Calculated properties

formula; system; theory; remark; reverse barrier from the adsorbed products [eV]
a-SiO₂ surface with OH coverage of 4.1 nm⁻²; "etch step (*O)SiF3 + SF4(g) → *OSF3 + SiF4(g) (SF4 breaking the last Si-O back bond; once the site has reacted with 2 HF), at the Si that starts bonded to F at 1.56, F at 1.57, F at 1.57 and O at 1.60 Å, whose 1.60 Å bond breaks, 1.45 nm² cell"; HSE06-D3(BJ)//r2SCAN+rVV10; "r2SCAN+rVV10 missed its lab check on barriers; one patch of a glass that a learned potential made; one site of one small amorphous model; the surface is metastable, as it has a lower form"; 0.26